PET-OMat-S (machine-learned potential) predicts that C4HfMoSi2 (P3m1, No. 156) has a mean atomic volume of 12 Å³ per atom.